Computed values

Calculations on FeIn4 (Im-3m) with hybrid DFT (HSE06) yield a near-E_F spin polarization of -10.83 % and a maximum site-projected spin moment of 3.097 μ_B.